Calculated properties

formula	case	functional	remark	result
clean TiN(100) surface	TiBr4 adsorbed, 1.16 nm² cell, gas at 10 Pa	transition-state theory on optB88-vdW//r2SCAN+rVV10	not checked against measurements	log10 of the fractional coverage of physisorbed or chemisorbed intact molecules in equilibrium with the gas at 250 °C, not counting reactions 0.0
2×1-reconstructed Si(100) with both atoms of each dimer terminated by one Cl apiece	MoOCl4 adsorbed, 1.18 nm² cell, gas at 10 Pa	transition-state theory on rev-vdW-DF2//r2SCAN+rVV10	not checked against measurements	log10 of the fractional coverage of physisorbed or chemisorbed intact molecules in equilibrium with the gas at 250 °C, not counting reactions -9.7
a-SiO2 with a surface OH coverage of 4.1 per nm²	tricarbonyl(trimethylenemethane)ruthenium adsorbed on a full inhibitor layer of phenol (bound by phenol + OH* → C6H5O* + H2O; 4.1 per nm²), 1.45 nm² cell, gas at 10 Pa	transition-state theory on rev-vdW-DF2//r2SCAN+rVV10	not checked against measurements; one patch of a glass that a learned potential made; the slab has a lower form; with estimated vibrations	log10 of the fractional coverage of physisorbed or chemisorbed intact molecules in equilibrium with the gas at 250 °C, not counting reactions -10.2
bare Cu(111)	HfCl4 adsorbed on a full inhibitor layer of butanoic acid (bound by nPrCOOH → C4H7O2* + ½ H2; 6.1 per nm²), less one molecule per cell,, 1.48 nm² cell, gas at 10 Pa	transition-state theory on r2SCAN+rVV10	not checked against measurements; it binds more strongly between the inhibitors; rates may be too high at low temperature; with estimated vibrations	log10 of the fractional coverage of physisorbed or chemisorbed intact molecules in equilibrium with the gas at 250 °C, not counting reactions -10.1
amorphous HfO2 with 6.7 OH per nm² after the reaction O-H* + Ru(EtCp)(dmpd) → O-Ru(EtCp)* + Hdmpd	H2 adsorbed, 1.19 nm² cell, gas at 10 Pa	transition-state theory on rev-vdW-DF2//r2SCAN+rVV10	not checked against measurements; one patch of a glass that a learned potential made; the reference surface relaxed to a lower form	log10 of the fractional coverage of physisorbed or chemisorbed intact molecules in equilibrium with the gas at 250 °C, not counting reactions -9.3
rutile SnO2(110) bearing 4.7 on-top (terminal) OH and 4.7 bridging OH per square nanometre	(cyclopentadienyl)tris(dimethylamido)hafnium adsorbed, 1.29 nm² cell, gas at 10 Pa	transition-state theory on r2SCAN+rVV10	not checked against measurements; an electron probably moves on adsorption; sensitive to the slab's thickness	log10 of the fractional coverage of physisorbed or chemisorbed intact molecules in equilibrium with the gas at 250 °C, not counting reactions -6.8
clean tungsten (110) surface	bis(cyclopentadienyl)dimethylhafnium adsorbed on a full inhibitor layer of butanethiol (bound by BuSH → C4H9S* + ½ H2; 6.1 per nm²), 1.48 nm² cell, gas at 10 Pa	transition-state theory on optB88-vdW//r2SCAN+rVV10	not checked against measurements; with estimated vibrations	log10 of the fractional coverage of physisorbed or chemisorbed intact molecules in equilibrium with the gas at 250 °C, not counting reactions -9.1
bare Ir(111)	MoO2Cl2 adsorbed on a full inhibitor layer of butanethiol (bound by BuSH → C4H9S* + ½ H2; 5.7 per nm²), less one molecule per cell,, 1.59 nm² cell, gas at 10 Pa	transition-state theory on r2SCAN+rVV10	not checked against measurements; the adsorbed precursor is ionized, so this holds only at about one per cell; with estimated vibrations	log10 of the fractional coverage of physisorbed or chemisorbed intact molecules in equilibrium with the gas at 400 °C, not counting reactions -5.1
hydroxylated monoclinic ZrO2(-111), with 4.5 bridging OH per nm², carrying the product of O-H* + Ru(EtCp)(NC4H4) → O-Ru(EtCp)* + pyrrole	H2 adsorbed, 1.33 nm² cell, gas at 10 Pa	transition-state theory on rev-vdW-DF2//r2SCAN+rVV10	not checked against measurements; the precursor's own reaction is doubtful	log10 of the fractional coverage of physisorbed or chemisorbed intact molecules in equilibrium with the gas at 250 °C, not counting reactions -8.2
clean molybdenum (110) surface	MoO2Cl2 adsorbed on a full inhibitor layer of iodoethane (bound by EtI → C2H5* + I*; 2.6 per nm²), 1.54 nm² cell, gas at 10 Pa	transition-state theory on optB88-vdW//r2SCAN+rVV10	not checked against measurements; the inhibitors move aside, over an unknown barrier; with estimated vibrations	log10 of the fractional coverage of physisorbed or chemisorbed intact molecules in equilibrium with the gas at 400 °C, not counting reactions 0.0
wurtzite CoO(0001) with 5.7 bridging OH per nm² (a model of cobalt's native oxide), carrying the product of MoOF4 → MoOF3* + F*	H2 adsorbed, 1.40 nm² cell, gas at 10 Pa	transition-state theory on HSE06-D3(BJ)//r2SCAN+rVV10	not checked against measurements; the precursor's own reaction is doubtful	log10 of the fractional coverage of physisorbed or chemisorbed intact molecules in equilibrium with the gas at 250 °C, not counting reactions -7.5
amorphous Si3N4 with 4.3 NH2 and 4.3 NH per nm²	tris(acetylacetonato)rhodium adsorbed, 2.33 nm² cell, gas at 10 Pa	transition-state theory on rev-vdW-DF2//r2SCAN+rVV10	not checked against measurements; one patch of a glass that a learned potential made; the slab has a lower form	log10 of the fractional coverage of physisorbed or chemisorbed intact molecules in equilibrium with the gas at 250 °C, not counting reactions -7.4
bare TiC(100)	Mo(CO)6 adsorbed, 1.21 nm² cell, gas at 10 Pa	transition-state theory on optB88-vdW//r2SCAN+rVV10	not checked against measurements	log10 of the fractional coverage of physisorbed or chemisorbed intact molecules in equilibrium with the gas at 250 °C, not counting reactions -5.2
amorphous WO3 with 4.1 OH per nm² (a model of tungsten's native oxide), carrying the product of O-H* + Mo(NtBu)2(NMe2)2 → O-Mo(NtBu)2(NMe2)* + HNMe2	H2 adsorbed, 1.46 nm² cell, gas at 10 Pa	transition-state theory on r2SCAN+rVV10	not checked against measurements; one patch of a glass that a learned potential made; the precursor's own reaction is doubtful	log10 of the fractional coverage of physisorbed or chemisorbed intact molecules in equilibrium with the gas at 250 °C, not counting reactions -7.8
a-Al2O3 with a surface OH coverage of 7.2 per nm²	MoCl5 adsorbed on a full inhibitor layer of phenylphosphonic acid (bound by PhPO3H2 + OH* → PC6H6O3* + H2O; 3.6 per nm²), 1.11 nm² cell, gas at 10 Pa	transition-state theory on rev-vdW-DF2//r2SCAN+rVV10	not checked against measurements; one patch of a glass that a learned potential made; the slab has a lower form; with estimated vibrations	log10 of the fractional coverage of physisorbed or chemisorbed intact molecules in equilibrium with the gas at 400 °C, not counting reactions -7.3
amorphous MoO3 with 4.1 OH per nm² (a model of molybdenum's native oxide), carrying the product of O-H* + Mo(NtBu)2(NMe2)2 → O-Mo(NtBu)2(NMe2)* + HNMe2	H2 adsorbed, 1.46 nm² cell, gas at 10 Pa	transition-state theory on rev-vdW-DF2//r2SCAN+rVV10	not checked against measurements; one patch of a glass that a learned potential made	log10 of the fractional coverage of physisorbed or chemisorbed intact molecules in equilibrium with the gas at 250 °C, not counting reactions -7.7
Ru(0001) with a (2×2) overlayer of 0.25 ML O in hcp hollow sites	MoCl5 adsorbed on a full inhibitor layer of (dimethylamino)trimethylsilane (bound by SiMe3(NMe2) → SiC3H9* + C2H6N*; 1.1 per nm²), 1.76 nm² cell, gas at 10 Pa	transition-state theory on optB88-vdW//r2SCAN+rVV10	not checked against measurements; the inhibitors move aside, over an unknown barrier; with estimated vibrations	log10 of the fractional coverage of physisorbed or chemisorbed intact molecules in equilibrium with the gas at 400 °C, not counting reactions 0.0
bare TaN(100), cubic phase, distorted	HfCl4 adsorbed on a full inhibitor layer of aniline (bound by aniline → C6H6N* + ½ H2; 3.9 per nm²), less one molecule per cell,, 1.54 nm² cell, gas at 10 Pa	transition-state theory on optB88-vdW//r2SCAN+rVV10	not checked against measurements; its electronic state is in doubt; the ideal slab's distortion is peculiar to this cell; with estimated vibrations	log10 of the fractional coverage of physisorbed or chemisorbed intact molecules in equilibrium with the gas at 250 °C, not counting reactions 0.0
clean (111) face of CoSi2 exposing a Si-Co-Si triple layer	tetrakis(dimethylamido)hafnium adsorbed on a full inhibitor layer of (dimethylamino)trimethylsilane (bound by SiMe3(NMe2) → SiC5H14N* + H*; 2.7 per nm²), less one molecule per cell,, 1.10 nm² cell, gas at 10 Pa	transition-state theory on r2SCAN+rVV10	not checked against measurements; with estimated vibrations	log10 of the fractional coverage of physisorbed or chemisorbed intact molecules in equilibrium with the gas at 250 °C, not counting reactions -4.8
2×1-reconstructed Ge(100) with both atoms of each dimer terminated by one H apiece	(tert-butyl)phosphine adsorbed, 1.28 nm² cell, gas at 10 Pa	transition-state theory on ωB97M-V//r2SCAN+rVV10	not checked against measurements	log10 of the fractional coverage of physisorbed or chemisorbed intact molecules in equilibrium with the gas at 250 °C, not counting reactions -8.6
bare C54-TiSi2(001) slab	(cyclopentadienyl)trimethoxohafnium adsorbed, 1.57 nm² cell, gas at 10 Pa	transition-state theory on optB88-vdW//r2SCAN+rVV10	not checked against measurements; the slab has a lower form	log10 of the fractional coverage of physisorbed or chemisorbed intact molecules in equilibrium with the gas at 250 °C, not counting reactions 0.0
clean tantalum (110) surface	MoCl5 adsorbed on a full inhibitor layer of aniline (bound by aniline → C6H6N* + ½ H2; 2.4 per nm²), less one molecule per cell,, 1.23 nm² cell, gas at 10 Pa	transition-state theory on rev-vdW-DF2//r2SCAN+rVV10	not checked against measurements; with estimated vibrations	log10 of the fractional coverage of physisorbed or chemisorbed intact molecules in equilibrium with the gas at 400 °C, not counting reactions 0.0
disordered RuO2 layer on Ru(0001), with 3.8 OH per nm² (a model of ruthenium's native oxide)	tetrakis(dimethylamido)molybdenum adsorbed, 1.57 nm² cell, gas at 10 Pa	transition-state theory on r2SCAN+rVV10	not checked against measurements; includes a change of the surface's moments; includes a rearrangement of the surface; one patch of a glass that a learned potential made	log10 of the fractional coverage of physisorbed or chemisorbed intact molecules in equilibrium with the gas at 250 °C, not counting reactions 0.0
bare NiAl(110)	tetrakis(tert-butoxo)hafnium adsorbed, 0.92 nm² cell, gas at 10 Pa	transition-state theory on r2SCAN+rVV10	not checked against measurements; crowded by its periodic images	log10 of the fractional coverage of physisorbed or chemisorbed intact molecules in equilibrium with the gas at 250 °C, not counting reactions -2.1
amorphous TiO2 with 4.1 OH/nm² after O-H* + Ru(dmpd)2 → O-Ru(dmpd)* + Hdmpd	H2 adsorbed, 1.46 nm² cell, gas at 10 Pa	transition-state theory on HSE06-D3(BJ)//r2SCAN+rVV10	not checked against measurements; one patch of a glass that a learned potential made; the precursor's own reaction is doubtful	log10 of the fractional coverage of physisorbed or chemisorbed intact molecules in equilibrium with the gas at 250 °C, not counting reactions -5.9
hydroxylated wurtzite ZnO(0001) (5.6 bridging OH/nm²)	MoCl5 adsorbed, 1.08 nm² cell, gas at 10 Pa	transition-state theory on optB88-vdW//r2SCAN+rVV10	not checked against measurements; includes a rearrangement of the surface; the polar slab has an unscreened field	log10 of the fractional coverage of physisorbed or chemisorbed intact molecules in equilibrium with the gas at 250 °C, not counting reactions 0.0